DFT results

r2SCAN run on trigonal Sc2ZrRu3 (P-3m1) finished: B0 = 168 GPa
r2SCAN run on AuInGa (F-43m) finished: formation enthalpy = -0.2 eV/atom
r2SCAN run on tetragonal LaRhPF (P4/nmm) finished: volume-specific absorption cross-section σ_abs/V of a small sphere in H₂O (400–700 nm) = 14 μm²/μm³, volume-specific absorption cross-section σ_abs/V of a small sphere in H₂O (700–1350 nm) = 5.4 μm²/μm³
r2SCAN run on tetragonal Y3Pt2Au (P4/mmm) finished: unscreened plasma energy of the conduction electrons = 5.85 eV, minimum unscreened ħω_p over polarizations = 4.98 eV, energy of the lowest-lying plasmon = 12.03 eV, localized surface plasmon resonance quality factor −ε1/ε2 at 633 nm = 0.54, solar absorptance of an opaque sample = 38 %, T_lum (film thickness 10 nm) = 52 %
r2SCAN run on monoclinic Sc4RhBi (P2_1/m) finished: occupation n_3d per Sc atom = 1.8, EF-referenced center of mass of the occupied Sc 3d partial DOS = -1.71 eV, occupation n_4d per Rh atom = 8.4, EF-referenced center of mass of the occupied Rh 4d partial DOS = -3.05 eV, occupation n_6s per Bi atom = 1.7, EF-referenced center of mass of the occupied Bi 6s partial DOS = -11.62 eV
r2SCAN+U run on monoclinic Mn2Si2O7 (C2/m) finished: effective mass of electrons = 1.40 m_e
r2SCAN run on tetragonal Au5Zn4Sn (P4/mmm) finished: average Bader charge of Au = -0.60 e, average Bader charge of Zn = 0.64 e, average Bader charge of Sn = 0.47 e
r2SCAN run on orthorhombic LaRhGa2 (Cmmm) finished: ħω_p = 4.31 eV, root mean square (RMS) electron velocity on the Fermi surface = 4.69 ×10⁵ m/s, resistivity–mean free path product (ρλ) = 13.3 ×10⁻¹⁶ Ω m², minimum plasma energy ħω_p = 2.96 eV, Drude plasma energy (maximum over directions) = 5.09 eV, ρ × λ (best axis) = 9.77 ×10⁻¹⁶ Ω m²